Simulation summary

With LAK ΔSCF on r2SCAN geometries, we obtain for an In atom (with a share of the trapped electrons; neighbours O at 2.07, 2.09 and 2.20 Å; nearest metal In at 2.86 Å; 1.93 Å from the defect) at an O vacancy (charge 0; the missing O was bonded to 4 In; nearest metals In at 1.5 Å, In at 1.9 Å, In at 2.4 Å, In at 2.6 Å and In at 3.7 Å) in non-crystalline In–Ga–Zn oxide with [In]:[Ga]:[Zn] = 10:1:1 (remark: not checked against measurements; a learned potential made the glass; includes a lasting rearrangement of the glass) an In 3d core-level binding energy shift relative to the In average in the defect-free film of -0.12 eV.
With HSE06-D3(BJ)//r2SCAN+rVV10, we obtain for the etch step (*N)2(*NH)SiF + HCl(g) → (*N)(*NH)SiClF + *NH (HCl breaking the Si-N back bond (to *N)) on β-Si3N4(0001) surface with 6.0 NH2 and 6.0 NH groups per nm² (1.50 nm² cell) (remark: not checked against measurements; a proton is already shared or passed in the adsorbed state) an E_ads of the reactant prior to reaction (more negative = stronger binding) of -1.13 eV.